Computed values

Calculations on an As dangling bond (backed by two Ga and one In) with O in place of the As near the interface of Al2O3 on In0.5Ga0.5As(110) (0.6 Å into the In0.5Ga0.5As from interface 1, its upper (110) face against Al2O3) with HSE06 (remark: one site in one model; shallow levels aren't counted) yield a stable charge across the gap of In0.5Ga0.5As of 0.00 e.